Simulation summary

When As on Ge's site next to a vacancy of Ge in rutile GeO2 in P42/mnm is calculated with hybrid DFT (HSE06) (remark: As_Ge–v_Ge can rearrange into a lower defect; shallow levels aren't counted), the most negative thermodynamically stable charge state is -3 e. We ran hybrid DFT (HSE06) on a H–Si defect pair (H<sub>i</sub>–Si<sub>N</sub>) in β-Si<sub>3</sub>N<sub>4</sub> in P6<sub>3</sub>/m, No. 176 and found that its defect magnetic moment μ in the q = +2 state is 0 Bohr magnetons, its defect magnetic moment μ in the q = 0 state is 0 Bohr magnetons and its defect magnetic moment μ in the q = -2 state is 0 Bohr magnetons.